First-principles data

We ran LDA on a (10-11)-oriented surface of La4InGa2 (R-3m) (8.9 Å film) and found that its theoretical bandgap energy is 0.00 eV.

We ran TM on ScZr2N3 (P-3m1) and found that its theoretical bandgap energy is 0.00 eV.

When CsMo3S3 (P63/m) is calculated with HSE06 (remark: doubtful: the run may have ended in a false, metastable or unconverged electronic or spin state), the theoretical bandgap energy is 0.25 eV.

We ran r²SCAN+D4 on a (10-10)-oriented surface of In6N3PAs2 (P31m) (17.3 Å film) and found that its theoretical bandgap energy is 0.00 eV.

We ran vdW-DF3-opt1 on the (010) surface of SrCa5S6 (C2/m) (18.1 Å film) and found that its theoretical bandgap energy is 1.85 eV.

When a (11-20)-oriented surface of Y2PTe (P63/mmc) (10.1 Å film) is calculated with HSE06, the theoretical bandgap energy is 0.00 eV.

When a (10-10)-oriented surface of Cs2KI3 (P-3m1) (13.6 Å film) is calculated with HSE06, the theoretical bandgap energy is 3.95 eV.

When a (10-11)-oriented surface of Ti7Ni6 (R-3m) (12.3 Å film) is calculated with r2SCAN, the theoretical bandgap energy is 0.00 eV.